DFT results

At the HSE level, a neutral oxygen vacancy (next to 2 Bi and 1 Pt) in monoclinic NiPtBi2O8 in P2/m (24-atom cell, from the pure elements) (remark: doubtful: it includes the strain energy of another functional's geometry) shows a defect formation enthalpy ΔH_f of 2.46 eV.

At the HISS level, the (100) surface of Au4GaSnSb2 in I4/mmm (5.6 Å film) shows a calculated electronic band gap of 0.00 eV.

According to PET-OMat-S (machine-learned potential), monoclinic Pb6SSe3Te2 in C2/m has a modulus of rigidity (Hill average) of 21.14 GPa, a VRH Young's modulus of 54.20 GPa and a Poisson's ratio (Voigt–Reuss–Hill average) of 0.282.

According to MACE-MPA-0 (machine-learned potential), a bismuth-for-germanium substitution (site 2 of 6) in monoclinic Ge6Si5C in Pm (1 in 12) has an energy of substitution of 1.12 eV.

According to SCAN+rVV10, tetragonal Sc2Pd2Sn in P4/mbm (remark: doubtful: it includes the strain energy of another functional's geometry) has an enthalpy of formation of -1.01 eV atom⁻¹.

At the GGA-PBEsol level, a (0001) film of La2Pt6Zn (about 12 Å thick (on the ordered crystal's own axes)) shows a D(E) averaged from about 0.2 eV below to about 0.2 eV above E_F of 0.267 states/eV per atom.

At the r2SCAN+rVV10 level, a neutral ruthenium vacancy in tetragonal ScRuRh2B in P4/mmm (30-atom cell, from the pure elements) shows a defect formation enthalpy ΔH_f of 0.77 eV.

According to GGA-PBEsol, the tetragonal MgAuCu2 (100) surface in I4/mmm (3.9 Å film) has a D(E) averaged from about 0.2 eV below to about 0.2 eV above E_F of 0.425 states/eV per atom.